Simulation summary

crystal & space group & system & functional & remark & result \\
\hline
gas-phase reaction Zr(OEt)4 + H2O → Zr(OH)(OEt)3 + EtOH & - & - & transition-state theory on PBE0-D3(BJ) & not checked against measurements; the saddle lies below the separated products; the reactants first form a complex; the barrier from the reactants' complex may be much higher & log10 of the rate per molecule in s⁻¹ under 100 Pa of the co-reactant (200 °C) 2.9; log10 of the rate per molecule in s⁻¹ under 100 Pa of the co-reactant (300 °C) 2.7; log10 of the rate per molecule in s⁻¹ under 100 Pa of the co-reactant (400 °C) 2.6 \\
RuO(OH)* + H* → RuO* + H$_{2}$O* on Al-terminated RuAl(100) & - & - & harmonic transition-state theory on optB88-vdW//rev-vdW-DF2 & the same calculation in rev-vdW-DF2 missed its lab check on barriers; a lower path, on which other bonds change too, may exist; only an estimate, as no saddle converged & log10 of the forward rate constant in s⁻¹ (200 °C, per site at unit coverages) 0.4; log10 of the forward rate constant in s⁻¹ (300 °C, per site at unit coverages) 2.7; log10 of the forward rate constant in s⁻¹ (400 °C, per site at unit coverages) 4.2 \\
tungsten & Im$\bar{3}$m & interstitial B at the 1/2⟨111⟩ edge dislocation, b = 1/2⟨111⟩, line direction ⟨112⟩, slip plane (110), defect spacing of 7.7 Å along the line & RPBE on PBEsol geometries & the same calculation in r2SCAN missed its lab check & binding energy to the dislocation (positive if they attract) 2.64 eV \\
GeCl$_{4}$ on a clean silicon (100) surface, p(2×2) reconstruction with asymmetric (buckled) dimers & - & coverage 0.85 per nm², reacted: split into GeCl2 (on Si) and 2 × Cl (on Si), 2 Ge-Cl bonds opened & r²SCAN+rVV10 & this method missed its lab check; other products may be lower & reactive adsorption energy from the gas (negative if exothermic) -4.94 eV \\
β-Si$_{3}$N$_{4}$(0001) with 6.0 OH/nm² and 6.0 NH/nm² & - & reaction O-H* + HfCp(OMe)3 → O-Hf(C5H5)(OMe)2* + MeOH (HfCp(OMe)3 = (cyclopentadienyl)trimethoxohafnium), lateral cell area 1.50 nm², under 10 Pa of gas & transition-state theory on HSE06-D3(BJ)//r²SCAN+rVV10 & r2SCAN+rVV10 missed its lab check on sticking probabilities; the slab has a lower form & log10 of the net rate per site in s⁻¹, ignoring competing reactions (150 °C) 4.1; log10 of the net rate per site in s⁻¹, ignoring competing reactions (250 °C) 3.8; log10 of the net rate per site in s⁻¹, ignoring competing reactions (350 °C) 2.7; log10 of the net rate per site in s⁻¹, ignoring competing reactions (450 °C) 1.7 \\
elementary step RuO(acac)* → O* + Ru(acac)* over Ru(10$\bar{1}$5) & - & acac: acetylacetonate & RPBE//rev-vdW-DF2 & - & activation barrier from the adsorbed reactant 0.59 eV \\
fluorinated β-Ga$_{2}$O$_{3}$ (010) surface with an F coverage of 11.6 nm⁻² & - & reaction Ga* + F* + SiH4(g) → GaH* + SiH3F(g) at a top Ga atom (originally bonded to 3 F and 2 O), periodic surface cell, 1.37 nm² in area & ωB97M-V//r²SCAN+rVV10 & not checked against measurements; a state may be metastable; the surface is metastable, as it has a lower form & reaction energy of the ligand's uptake -0.29 eV \\
surface-hydroxylated m-HfO$_{2}$($\bar{1}$11) (2.3 OH_t and 2.3 OH_br per nm²) & - & surface Hf atom (bonded to 6 O, and to O of the adsorbate; 1.8 Å below the adsorbate-free surface's top heavy atom) beside intact adsorbed CF3COOH, adsorption density 0.76 nm⁻² & r²SCAN ΔSCF on r²SCAN+rVV10 geometries & its lab check passed, but had no case like this; its calibration, in a metal, may not carry over; at best metastable, as a reacted form is lower; a bond of the surface opens; less sure for a transition metal in a compound & core-level Hf 4f7/2 binding energy (from the vacuum level of the adsorbate-free surface, calibrated to one measured line) 21.52 eV \\
InGaZnO$_{4}$ (amorphous, low density, 5.53 g/cm³) & - & In atom (neighbours O at 2.08, 2.12, 2.13, 2.15 and 2.25 Å; nearest metal Zn at 2.95 Å; 6.61 Å from the defect) at an O vacancy holding one H (charge 0; as H on metal; the missing O was bonded to 1 In, 1 Ga and 1 Zn; nearest metals Zn at 1.8 Å, In at 2.4 Å, Ga at 2.8 Å, In at 3.2 Å and Zn at 3.4 Å) & r²SCAN & a learned potential made the glass; it may ionize in a larger cell; this form is never the stable one in HSE06 & net s spin on the atom (in its PAW sphere) 0.002 electrons; net p spin on the atom (in its PAW sphere) 0.000 electrons; net d spin on the atom (in its PAW sphere) 0.000 electrons \\
the gas-phase reaction BiH2(tBu) → BiH + isobutane & - & - & transition-state theory on r²SCAN-D4//PBE0-D3(BJ) & not checked against measurements; the products need a change of spin & log10 of the high-pressure rate constant in s⁻¹ (200 °C) -2.1; log10 of the high-pressure rate constant in s⁻¹ (300 °C) 0.7; log10 of the high-pressure rate constant in s⁻¹ (400 °C) 2.6 \\
surface reaction CC(O)CHC(C)O_ads → CC(O)CHCO_ads + C$_{ads}$ over Mo(111) & - & - & RPBE//rev-vdW-DF2 & - & activation barrier from the adsorbed reactant 0.82 eV \\
densified a-SiO$_{2}$ & - & reaction Si-O + H2O → Si-OH + H-O of one molecule with one Si-O bond, breaking one 1.65 Å bond, chosen for its low saddle-point energy, between an attacked Si with 4 O ligands and a leaving O linking 2 Si at an angle of 123° & r²SCAN on r²SCAN+rVV10 geometries & barely checked against measurements; the glass is a bond-switching model; probably about 0.2 eV too low, to judge by coupled cluster on molecules & transition-state energy (relative to the free gas and the empty glass) 0.23 eV; activation barrier (from the molecule's lowest state beside the bond) 0.51 eV \\
fluorine substituting for oxygen in amorphous indium gallium zinc oxide (In:Ga:Zn = 2:3:1) & - & on a threefold O site with In neighbors at 2.05, 2.08 and 2.11 Å in the pristine host, Fermi energy at the conduction band edge, with respect to ½F$_{2}$ and ½O$_{2}$ & r²SCAN & a learned potential made the glass; not checked against measurements; one site in one model & formation energy (charge +1) -1.54 eV \\
gas-phase reaction SiBr4 + H2O → SiBr3(OH) + HBr & - & - & ωB97M-V//PBE0-D3(BJ) & not checked against measurements; the barrier from the reactants' complex may be much higher & activation enthalpy at 298 K (one step, from separated reactants) 77.8 kJ/mol; Gibbs energy of activation at 298 K and 1 bar (one step, from separated reactants) 119 kJ/mol; Gibbs energy of activation at 500 K and 1 bar (one step, from separated reactants) 147 kJ/mol; Gibbs energy of activation at 700 K and 1 bar (one step, from separated reactants) 175 kJ/mol \\
Pca2₁ Hf$_{0.5}$Zr$_{0.5}$O$_{2}$ with 12.5% Lu on cation sites, compensated by vacancies on 3.12% of O sites & - & zero external stress, random alloy modelled by one Hf$_{14}$Zr$_{14}$Lu$_{4}$O$_{62}$ SQS & r²SCAN+rVV10 & - & mean static permittivity (at fixed strain) 24.1; static permittivity along the long axis a (at fixed strain) 20.2; static permittivity along b (at fixed strain) 23.9; static permittivity along the polar axis c (at fixed strain) 28.3 \\
aqueous conversion of [Zr(OH)2(H2O)6]²⁺ (dodecahedral, singlet) to [Zr(OH)2(H2O)4]²⁺ (octahedral, singlet) & - & mass-balanced with liquid-phase water & r²SCAN-D4/SMD//B3LYP-D4 with no outer waters & not checked against measurements & standard Gibbs energy change at 25 °C -4.3 kJ/mol \\
a-In-Zn-O (cation ratio In:Zn = 1:1) & - & In atom (bonded to 5 O; 2.85 Å from the defect) at interstitial H (charge +1; as a hydroxyl; nearest metals Zn at 2.3 Å, Zn at 2.5 Å, In at 2.7 Å, Zn at 2.7 Å and In at 2.9 Å) & r²SCAN & not checked against measurements; a learned potential made the glass; includes a lasting rearrangement of the glass; without the cell's charged background, about 0.2 eV higher per unit of positive charge; with the core hole its sign may differ & initial-state In 1s binding-energy shift (relative to its element's mean in the defect-free film) 0.24 eV; initial-state In 1s binding-energy shift (relative to the same atom without the defect) 0.13 eV \\
dissociation of adsorbed SiH$_{4}$ into adsorbed SiH$_{3}$ and H on the Si-terminated C54-TiSi$_{2}$(111) surface precovered with 3.7 N(CH$_{3}$)$_{2}$/nm² & - & slab area 1.36 × 10⁻¹⁴ cm² per cell & optB88-vdW//rev-vdW-DF2 & not checked against measurements; an adsorbed state may be short-lived; it may split as it lands & reaction energy (each species adsorbed separately) -0.20 eV \\
a shorted capacitor of wurtzite Al0.67Sc0.33N (0001) between N-ended NbN(111) electrodes & - & 8 cation planes thick, ordered alloy with zigzag chains of the rarer cation, rock-salt NbN strained to fit the film, abrupt single-domain model, at the interface that the polarization points away from & r²SCAN+rVV10 & not checked against measurements; the electrode is strained by up to 5.0%; an electrode reconstructed & distance from the film's outermost cations to the electrode's first plane 2.82 Å; buckling of the electrode's first plane 0.28 Å; Bader charge of the nearer half of the electrode 1.20 e/nm²; mean Bader charge of the film's outermost N -2.00 e; greatest height of the film's N beyond its outermost cations 0.65 Å \\
alpha-aluminum oxide & - & Cu in an interstitial position (Cu$_{\mathrm{i}}$), charge state +1, free-carrier scattering neglected, directionally averaged & PBEsol (partly with r²SCAN force constants) + T-matrix and Boltzmann transport & the same calculation in r2SCAN missed its lab check on dopants that give free carriers; the defect's scattering is probably a little low; rough, as an atom is too loosely held to be harmonic & threshold defect concentration (lowering the lattice thermal conductivity at 300 K by 10%) 3.7e+19 cm⁻³; threshold defect concentration (lowering the lattice thermal conductivity at 300 K by 50%) 6.1e+20 cm⁻³ \\
boundary self-diffusion in fcc Cu along the Σ5 (310)[001] STGB & - & - & r²SCAN & this method missed its lab check & formation energy of the Cu vacancy 0.68 eV; formation energy of the Cu self-interstitial 0.31 eV \\
reactant complex of the gas-phase ligand exchange Al(CH3CH(CH3)O)(CH3)2 + BH3 → AlH(CH3CH(CH3)O)(CH3) + BH2CH3 & - & 2S+1 = 1 & ωB97X-D3(BJ) & - & entropy at 298 K and 1 bar relative to the separated reactants -174.8 J/(mol K); Al-B distance (additional bond between the two reactants) 2.32 Å; Al-B Mayer bond order (additional bond between the two reactants) 0.16; O-B distance (additional bond between the two reactants) 1.55 Å; O-B Mayer bond order (additional bond between the two reactants) 0.65; total Hirshfeld charge on the first reactant's atoms 0.20 e \\
isolated Rb⁰–Xe⁰ atom pair & - & lowest electronic state found, interaction energy divided by the bare nuclear Coulomb repulsion & scalar-relativistic r²SCAN & not checked against measurements & screening function (3.5 Å apart) 1.56e-05; screening function (3.75 Å apart) 8.36e-06; screening function (4 Å apart) 4.65e-06 \\
AlMe2Cl adsorbed on TiN(111), with a full layer of F in the places of the next N & - & not dissociated, surface concentration 1.08E14 cm-2 & r²SCAN+rVV10 & not checked against measurements; an idealized termination; counts from the monomer, though the vapour can be largely dimers & adsorption energy (negative if bound) -0.58 eV \\